Calculated properties

HSE06 gives Zn on Hf's site near the interface of amorphous HfO2 on amorphous InGa3Zn2O8 (2.5 Å into the amorphous HfO2 from interface 2, at a site bonded to 6 O) (remark: one site in one model; the glass itself may hold the carrier; includes a wider rearrangement of the stack; involves a charge at which the stack's own anions bond to each other; this method missed its lab check) a charge transition level above the a-InGa3Zn2O8 VBM for +3 → +2, at the fixed geometry of the initial charge state of 2.46 eV, an energy gained by relaxing the defect in charge state +2 from the geometry of charge state +3 of 1.51 eV, a charge transition level above the a-InGa3Zn2O8 VBM for +2 → +3, at the fixed geometry of the initial charge state of 0.05 eV, an energy gained by relaxing the defect in charge state +3 from the geometry of charge state +2 of 0.90 eV and a total mass-weighted displacement, +3/+2 of 4.8 amu^½ Å.